Calculated properties

| formula | symmetry | theory | result |
|---|---|---|---|
| PtBiI | P4/nmm | r2SCAN+D4 | D_calc 10.26 g/cm3; E_hull (compound itself excluded from the hull) 88 meV atom⁻¹; N(EF) 0.29 per eV per atom |
| NbSeCl | C2/m | r2SCAN+D4 | V/N 22 A^3/atom |
| Hg9O | R-3m | r2SCAN+rVV10 | hyperbolic window width ΔE 0.00 eV; C*ab 7; L* 80; colour coordinate a* 4; CIELAB yellow-blue coordinate b* -6; lowest plasma energy ħω_p over all polarisations 4.44 eV |
| double perovskite La2LiSbO6 | - | DD-r2SCANH with spin-orbit coupling | theoretical Eg 7.1 eV |
| ThOTe | P4/nmm | PBEsol | net magnetization 0.0 Bohr magnetons per atom |
| MgLi4N2 | I4_1/amd | r²SCAN | net magnetization 0.0 Bohr magnetons per atom |
| Cs2TeSe4 | Cmcm | a fit to the RPA's screening (on r2SCAN's bands) | reciprocal screening length 1.14 Å⁻¹ |
| Pt2BaB2 | I4/mmm | r2SCAN, from the optical spectrum | plasma frequency of the Drude term 3.72 eV |